Simulation summary

r2SCAN+rVV10 gives a top Cr atom (originally bonded to 5 F) carrying 3 Cl (the surface has 3 F fewer) on fivefold-coordinated site on CrF₃(011̄2) (surface unit cell of 1.27 nm²) (remark: a state may be metastable) a Bader charge of the Cr atom of 1.89 e, a combined Bader charge of the ligands of -1.65 e, an outward displacement Δz of the chromium atom of 0.24 Å, a shortest Cr-surface bond distance, d_min of 1.89 Å and a number of surface bonds retained by the Cr atom of 3.